First-principles data

* InGaZnO4 in a low-density amorphous state at 5.53 g/cm³, O atom (bonded to 2 In and 2 Zn at 2.04 to 2.22 Å), quenched, defect-free, sample ID 2: LAK on r2SCAN geometries (remark: such values missed their lab check; a learned potential made the glass; the sign means little, as η is near 1) ¹⁷O quadrupolar coupling constant C_Q 2.65 MHz